Crystal  Space group  System  Method  Result
Sc3Bi2Se  P-3m1  -  r2SCAN with the coupling to phonons  Sommerfeld coefficient γ in r2SCAN 6.46 mJ/(mol K²)
LaIr2Al2  P4/nmm  -  r2SCAN meta-GGA  calculated band gap 0.00 eV
Ti5Sn3O  P63/mcm  wavelength: 633, thickness: 10  DFT (PBEsol)  mean absorption of a small sphere in water from 400 to 700 nm 14.6 μm² per μm³; mean absorption of a small sphere in water from 700 to 1350 nm 5.0 μm² per μm³; mean ε2 of the transitions between bands from 800 to 2500 nm 30.6
NaCr3O8  C2/m  -  r2SCAN+U  net moment 0.00 μB per atom
MnFeCo6  Amm2  -  r2SCAN meta-GGA  density 8.49 g/cm³; energy above competing phases 10 meV/atom; cohesive energy 4.62 eV/atom; states at Fermi level 0.70 per eV per atom
LiInTe2  I-42d  -  HSE06+D3  energy of formation -0.71 eV per atom
Al2CO  Pna21  -  r2SCAN+rVV10  energy of formation -1.45 eV per atom
Y3Te4  Pbam  -  r2SCAN meta-GGA  volume 34.2 Å³ per atom
GdPt2In7  I4/mmm  -  r2SCAN meta-GGA  bulk modulus 84 GPa
Na2Pt3Al9  Cmcm  -  r2SCAN meta-GGA  density 6.18 g/cm³; energy above competing phases -31 meV/atom; cohesive energy 4.36 eV/atom; states at Fermi level 0.27 per eV per atom
CaBi2Ta2O9  I4/mmm  start: r²SCAN, carriers: holes  G₀W₀@r2SCAN  hole mass by G0W0, in the lightest direction 2.23 mₑ; hole mass by G0W0, in the heaviest direction 15.88 mₑ; assured density-of-states mass of the holes by G0W0 4.46 mₑ; complexity factor of the holes by G0W0 5.2; assured complexity factor of the holes by G0W0 1.3
BiSbTe3  P2/m  -  HSE06+D3  calculated least direct gap 0.36 eV; density 7.57 g/cm³; energy above competing phases -1 meV/atom
ordered Mg0.75Hg0.25Te  I-42m  -  r2SCAN+rVV10  volume 33.8 Å³ per atom
TiTa4W3  Pmmm  -  r2SCAN, with independent particles  film's extinction coefficient k at 365 nm 2.66; film's refractive index n at 365 nm 3.08
filled Re3B-type V3PN(130)  -  -  r2SCAN meta-GGA  surface energy 1.23 J/m²
Re3Co  P63/mmc  -  r2SCAN meta-GGA  largest atomic moment 0.83 μB; magnetisation 0.14 T; size of the spin polarisation at Fermi level 41 %; lead of parallel spins over the best other order 11 meV per magnetic atom